Computed values

At the r2SCAN+rVV10 level, the monoclinic Cl7RhSe2(021) surface (P2_1/c) shows a surface energy σ of 0.14 J/m².
According to r2SCAN meta-GGA, tetragonal Rh4Ru (I4/m) has a bulk modulus B of 294 GPa.